Fe3As (P6_3/mmc)
functional: r²SCAN
net spin moment: 2.04 Bohr magnetons per atom

W2Te3Se (P-6m2)
functional: r2SCAN+rVV10
net spin moment: 0.00 Bohr magnetons per atom

LiSrAlN2 (P2_1/c)
functional: r²SCAN
net spin moment: 0.00 Bohr magnetons per atom

beryllium sulphate (R-3)
functional: r2SCAN+rVV10
net spin moment: 0.00 Bohr magnetons per atom

Pt6Si5 (P2_1/m)
functional: r²SCAN
net spin moment: 0.00 Bohr magnetons per atom

Ti3Cu2CdGa6 (P4/mmm)
functional: vdW-DF-cx
net spin moment: 0.00 Bohr magnetons per atom

B3As2P (Cc)
functional: HSE06+D3
net spin moment: 0.00 Bohr magnetons per atom

KCu2Sb (P-3m1)
functional: vdW-DF3-opt2
net spin moment: 0.00 Bohr magnetons per atom

Si5O4Se6 (P4_2/m)
functional: r²SCAN
net spin moment: 0.00 Bohr magnetons per atom

ZnAlGe2Te5 (P3m1)
functional: r2SCAN+rVV10
net spin moment: 0.00 Bohr magnetons per atom

Ca4Bi2O (I4/mmm)
functional: r²SCAN
net spin moment: 0.00 Bohr magnetons per atom

Ni5Mo7O26 (P2)
functional: r2SCAN+U+rVV10
net spin moment: 0.00 Bohr magnetons per atom

Cs2PdSi5Se4S8 (I4/mcm)
functional: r²SCAN
net spin moment: 0.00 Bohr magnetons per atom

Tl2ThTe3 (C2/m)
functional: r2SCAN+rVV10
net spin moment: 0.00 Bohr magnetons per atom

BaLa3SbTe3 (R3m)
functional: r2SCAN+rVV10
net spin moment: 0.00 Bohr magnetons per atom

MgInAlS4 (P4122)
functional: r2SCAN+rVV10
net spin moment: 0.00 Bohr magnetons per atom

Ga3PSe3 (Cmc2_1)
functional: r2SCAN+rVV10
net spin moment: 0.00 Bohr magnetons per atom

La2Ru2Ga3 (P-1)
functional: r²SCAN
net spin moment: 0.00 Bohr magnetons per atom

Ni2InSb (P-6m2)
functional: r²SCAN
net spin moment: 0.00 Bohr magnetons per atom

Y12Co35PtB24 (Cmmm)
functional: r²SCAN
remark: the magnetic order is undecided
net spin moment: 0.02 Bohr magnetons per atom

Zr36Ni11SnN12 (Pmm2)
functional: r²SCAN
net spin moment: 0.00 Bohr magnetons per atom

Ca36SnN12Te17 (C2)
functional: r²SCAN
net spin moment: 0.00 Bohr magnetons per atom

TaWMn2 (Fm-3m)
functional: PBEsol
net spin moment: 0.00 Bohr magnetons per atom

YMn7Co16Al8 (Fm-3m)
functional: r²SCAN
net spin moment: 0.00 Bohr magnetons per atom

calcium metagermanate (I4_1/a)
functional: HSE06
net spin moment: 0.00 Bohr magnetons per atom

Ca6SnO8 (Fm-3m)
functional: r2SCANh
net spin moment: 0.00 Bohr magnetons per atom

Ni3Be2 (P4/mmm)
functional: r²SCAN
remark: the magnetic order is undecided
net spin moment: 0.00 Bohr magnetons per atom

CuTi3S6 (P-31m)
functional: r²SCAN
net spin moment: 0.00 Bohr magnetons per atom

SrCoSi (P4/nmm)
functional: r²SCAN
net spin moment: 0.00 Bohr magnetons per atom

SrLa7Al8O24 (Pm-3m)
functional: r²SCAN
net spin moment: 0.00 Bohr magnetons per atom

RbTlPdI4 (Pmmm)
functional: vdW-DF-cx
net spin moment: 0.00 Bohr magnetons per atom

HfHg (P-3m1)
functional: r²SCAN
net spin moment: 0.00 Bohr magnetons per atom